DFT results

Compound	System	Functional	Remark	avg. bond length (stretching bonds) [Å]	Bond-parallel Cartesian force constant k∥ between the two bonded atoms [eV/Å²]	H-bond length d(H···O) [Å]
amorphous SiO2 with 4.1 OH per nm²	band of the O-H stretch of hydrogen-bonded OH bonded to Si (the highest in wavenumber of 3 such; one mode per cell) at the reacting site before the step O-H* + O-SiMe2(NMe2)* → (O)2SiMe2* + HNMe2 (earlier: SiMe2(NMe2)2 binds at O-H and loses NMe2 as HNMe2), 1.5 nm² cell	r²SCAN+rVV10	one small patch, and a learned potential made the glass	0.969	46.0	2.01